{"formula": "monoclinic NaPd(SO4)2", "sg": "C2/m", "xc": "r2SCAN", "electron effective mass [mₑ]": 2.10}
{"formula": "tetragonal InSnO2F", "sg": "P4mm", "xc": "r2SCAN+rVV10", "C11 [GPa]": 141, "C12 [GPa]": 69.7, "C13 [GPa]": 49.1, "C33 [GPa]": 63.8, "C44 [GPa]": 12.5, "C66 [GPa]": 82.0}